Simulation summary

Q: What does r2SCAN meta-GGA give for a (01-15) slab of palmierite-type strontium orthophosphate (terminated by O over 2 O, from the bulk band edges)?
A: The electron affinity (EA) is 0.60 eV.

Task: estimate the HSE06 hybrid DFT result for a (10-10) slab of ordered Cd<sub>0.2</sub>Zn<sub>0.8</sub>S in P3m1 (terminated by Zn<sub>5</sub>S<sub>5</sub> over Cd<sub>2</sub>Zn<sub>3</sub>S<sub>5</sub>, from the bulk band edges).
Answer: electron affinity (EA) 3.94 eV

Task: estimate the r2SCAN meta-GGA result for a (01-1) slab of calcium metagermanate wollastonite in P-1 (terminated by O over O and O, from the bulk band edges).
Answer: electron affinity (EA) 3.24 eV

Q: What does r2SCAN meta-GGA give for a (10-11) slab of huntite-type YSc<sub>3</sub>B<sub>4</sub>O<sub>12</sub> (terminated by 2 O over Sc, from the bulk band edges)?
A: The electron affinity (EA) is 2.15 eV.